DFT results

Cu in Fm-3m, atomic nitrogen adsorbed on the (111) surface, stepped (557) surface, unreconstructed, close-packed {100}-faceted steps, 12.4 Å terraces, N adsorbed every 7.6 Å along the step, coordinated to 2 Cu at its edge and 2 at its base; r²SCAN+rVV10 on rescaled PBEsol geometries (remark: not checked against measurements); energy relative to the most stable terrace site: -0.71 eV